r²SCAN gives CoTcSi14N32 (space group P-1, #2) a mass per unit volume of 4.61 g/cm^3, an energy above the lowest-energy combination of other phases of 418 meV atom⁻¹ and an E_coh of 5.25 eV per atom.

r2SCAN+rVV10 predicts that Ga4SbAs2P (space group Pmn21, #31) has a magnetization M of 0.0 μ_B/atom.

r²SCAN gives selenious anhydride (space group P42/mbc, #135) a magnetization M of 0.0 μ_B/atom.

the study of adsorption in HSE06+D4 (starting from r2SCAN+rVV10's structures) gives the (0 1 0) Ag2CdSnSe2S2 surface (space group Pc, #7) a ΔE_O* (HSE06+D4) of 2.44 eV, a ΔE_S* (HSE06+D4) of 0.83 eV and a difference in adsorption energies ΔE_ads(O) − ΔE_ads(S) from D4-corrected HSE06 of 1.61 eV.

band alignment in G0W0 (on r2SCAN's bands) gives the (0001) Sn3GeS8 surface (space group P-3m1, #164) an E_vac − E_VBM (G0W0, lowest-energy surface) of 7.68 eV and a G0W0 electron affinity of 5.44 eV.

r²SCAN predicts that Ni8Zn6SnGe (space group C2/m, #12) has a shear modulus μ of 45 GPa and an elastic modulus (E) of 123 GPa.

r²SCAN gives SrY2Al8C8 (space group P2/m, #10) a magnetization M of 0.0 μ_B/atom.

r²SCAN gives the (1 1 -2) BaMo2O5 surface (space group P2/m, #10) (slab: large) a r²SCAN adsorption energy of H of -0.84 eV, a r²SCAN adsorption energy of N of -1.46 eV and a r²SCAN adsorption energy difference ΔE_H* − ΔE_N* of 0.62 eV.

r²SCAN gives Ta2Co2GaAs (space group I-42d, #122) an E_form of -0.5 eV per atom.

r2SCAN+rVV10 predicts that BeSnF4 (space group P3, #143) has a magnetization M of 0.0 μ_B/atom.

HSE gives RbScI3 (space group P63/mmc) a calculated E_gap of 1.2 eV.

r²SCAN predicts that the (1 1 0) TiNbTc surface (space group I4mm, #107) has an electron work function of 4.5 eV.

GGA-PBEsol gives the (0 0 1) Zr4N5H surface (space group Cm, #8) a surface formation energy of 1.1 J/m^2.

r²SCAN predicts that LiMg4RhF12 (space group I41md, #109) has an E_form of -3.3 eV per atom.

r2SCAN+U gives PtTi5O12 (space group P-421m, #113) a mass per unit volume of 5.48 g/cm^3 and an energy above the lowest-energy combination of other phases of 14 meV atom⁻¹.

r²SCAN gives the (1 5 0) TaNiB2 surface (space group Cmcm, #63) a surface formation energy of 2.8 J/m^2.